Formula	Case	Functional	Remark	ν̃_harm [cm⁻¹]
α-cristobalite SiO2(101) with 4.9 single silanols per nm²	band of the bend of CH bonded to two C (mixed with the skeletal bend at C bonded to two C and Si; the 7th highest in wavenumber of 8 such; one mode per cell) at the reacting site after the step O-H* + SiPh(OMe)3 → O-SiPh(OMe)2* + MeOH, 1.6 nm² cell	rev-vdW-DF2	such values missed their lab check in r2SCAN+rVV10; the product may have lower forms	731